Simulation summary

[DFT-PBEsol] MgCo5Ga4 (P4/mmm), (110) surface, 6.1 Å film: surface energy = 1.84 J/m2
[DFT-r2SCAN] MnFe₃PtNi₃ (Imm2), (100)-oriented surface, t_film = 8.9 Å: surface energy = 2.24 J/m2
[DFT-HSE06] Mg3ZrCu4 (R-3m), (10-10) surface, 5.1 Å film (remark: doubtful: it includes the strain energy of another functional's geometry): surface energy = 1.22 J/m2
[DFT (LDA)] Mg₂AuAg (Fm-3m), (110)-oriented surface, t_film = 18.5 Å (remark: doubtful: it includes the strain energy of another functional's geometry): surface energy = 1.08 J/m2